DFT results

formula & case & functional & remark & log10(k/s⁻¹) from the adsorbed state at 300 °C & log10(k/s⁻¹) from the adsorbed state at 400 °C \\
\hline
α-cristobalite SiO2(101) with 4.9 single silanols per nm² & reaction O-Cr(C5H5)* + H2O → O-Cr(OH)* + CpH (co-reactant's ligand exchange; following O-H* + CrCp2 → O-Cr(C5H5)* + CpH; the grafted Cr is bonded to one O and one OH of the surface), 1.63 nm² cell & transition-state theory on rev-vdW-DF2//r2SCAN+rVV10 & r2SCAN+rVV10 missed its lab check on barriers; a lower path may exist; the products lie above the transition state & 4.3 & 5.4 \\